DFT results

According to r²SCAN+D3(BJ), ZrVS3Te (P3m1, No. 156) has a volume of 22.5 Å³ per atom.
According to LAK, Pd5MgSe (P4/mmm, No. 123) has a volume of 17.2 Å³ per atom.
According to r2SCAN, AlSbO3 (R3m, No. 160) has a formation energy of -2.31 eV per atom.
At the r2SCAN level, cadmium silicon diphosphide (CdSiP2) (I-42d, No. 122) (remark: without LO-TO splitting) shows a highest zone-center phonon frequency of 477 cm⁻¹.
At the SevenNet-0 (machine-learned potential) level, NiCoLaB2 (I-4m2, No. 119) shows a shear modulus (Hill average) of 48.45 GPa, a Young's modulus (Hill average) of 130.0 GPa, an elastic constant C11 of 246.2 GPa, an elastic constant C12 of 88.69 GPa, an elastic constant C13 of 97.50 GPa and an elastic constant C33 of 180.8 GPa.
According to HSE06, SnRh2Y (I4/mmm, No. 139) (under +3% shear between [110] and [001]) (remark: without LO-TO splitting) has a highest zone-center phonon frequency of 215 cm⁻¹.
According to PBEsol, Sr2TeCl2 (P-3m1, No. 164) (remark: without LO-TO splitting) has a highest zone-center phonon frequency of 180 cm⁻¹.
At the HSE06 level, barium iron tantalate (Ba2FeTaO6) (Fm-3m, No. 225) (remark: not the ground state) shows a volume of 13.3 Å³ per atom.
At the GW (G0W0@HSE06) level, gallium(III) nitride (GaN) (P42/mnm, No. 136) shows a calculated band gap of 3.57 eV. As measured, GaN (wurtzite, P63mc) has a band gap of 3.4 eV (at Γ).
According to RPA@r²SCAN, MoW2Nb3 (P2/m, No. 10) has a formation energy of -0.03 eV per atom.
According to HSE06, InLi2Na3O4 (C2, No. 5) (remark: doubtful: the cell and its end members may not have kept one structure) has an energy of mixing from Li5InO4 and Na5InO4 in the C2/m structure of 58.44 meV/atom.
At the r²SCAN+D3(BJ) level, Ag2BaGeSSe3 (P1, No. 1) (remark: doubtful: it includes the strain energy of another functional's geometry) shows a formation energy of -0.87 eV per atom.
At the HISS level, Au3RhHf2 (P4mm, No. 99) (ε_[110] = -0.5%, uniaxial) shows a density of states within about 0.2 eV of the Fermi level of 0.325 states/eV per atom, an energy relative to the unstrained cell of 0.376 meV/atom and a uniaxial stress, positive in tension of -1.412 GPa.
According to PBEsol, Sn6SiO8 (F-43m) has a calculated band gap of 1.31 eV.
At the r2SCAN level, silver orthoarsenate (Ag3AsO4) (P-43n, No. 218) shows a lattice constant a of 6.139 Å, a density of 6.638 g/cm³, a mean distance to the nearest neighbour of 1.953 Å and a mean distance from As to its 4 nearest neighbours of 1.702 Å. In the lab, Ag3AsO4 (P-43n) shows a = 6.12 Å (cubic (H2_1)) and a density of 6.657 g/cm³.
According to r2SCAN, Al2Ga3InN6 (Pmm2, No. 25) has a mean electron effective mass of 0.21 electron masses.